First-principles data

MnPd12Cu6 in R-3
functional: r2SCAN
remark: metallic, and in good metals electrons carry most of the heat
bulk-to-shear modulus ratio: 3.48
P-wave velocity V_P: 4.70 km/s
shear wave velocity: 2.14 km/s
average acoustic velocity: 2.42 km/s
Debye temperature: 299 K
κ_min: 0.86 W/mK

Ca3LaGe2 in Pmc21
functional: r2SCAN
remark: metallic, and in good metals electrons carry most of the heat
bulk-to-shear modulus ratio: 1.80
P-wave velocity V_P: 4.33 km/s
shear wave velocity: 2.45 km/s
average acoustic velocity: 2.72 km/s
Debye temperature: 265 K
κ_min: 0.55 W/mK

Ca3NiPd2Pt6 in R-3m
functional: r2SCAN
remark: metallic, and in good metals electrons carry most of the heat
bulk-to-shear modulus ratio: 2.26
P-wave velocity V_P: 4.35 km/s
shear wave velocity: 2.29 km/s
average acoustic velocity: 2.56 km/s
Debye temperature: 292 K
κ_min: 0.73 W/mK

Ni2PtCu in I4/mmm
functional: r2SCAN
remark: metallic, and in good metals electrons carry most of the heat
bulk-to-shear modulus ratio: 2.66
P-wave velocity V_P: 4.97 km/s
shear wave velocity: 2.49 km/s
average acoustic velocity: 2.79 km/s
Debye temperature: 362 K
κ_min: 1.1 W/mK

SrFeIrO5 in P-1
functional: r2SCAN+U
bulk-to-shear modulus ratio: 2.08
P-wave velocity V_P: 4.80 km/s
shear wave velocity: 2.60 km/s
average acoustic velocity: 2.90 km/s
Debye temperature: 366 K
κ_min: 1.0 W/mK

Sr2CaGaO in P4/mmm
functional: r2SCAN+rVV10
remark: metallic, and in good metals electrons carry most of the heat
bulk-to-shear modulus ratio: 1.42
P-wave velocity V_P: 4.81 km/s
shear wave velocity: 2.90 km/s
average acoustic velocity: 3.21 km/s
Debye temperature: 327 K
κ_min: 0.69 W/mK

UIrGe2 in Immm
functional: r2SCAN
remark: metallic, and in good metals electrons carry most of the heat
bulk-to-shear modulus ratio: 2.27
P-wave velocity V_P: 4.14 km/s
shear wave velocity: 2.18 km/s
average acoustic velocity: 2.44 km/s
Debye temperature: 271 K
κ_min: 0.66 W/mK

YBiSe3 in P21/m
functional: r2SCAN+rVV10
bulk-to-shear modulus ratio: 1.95
P-wave velocity V_P: 3.13 km/s
shear wave velocity: 1.73 km/s
average acoustic velocity: 1.93 km/s
Debye temperature: 185 K
κ_min: 0.38 W/mK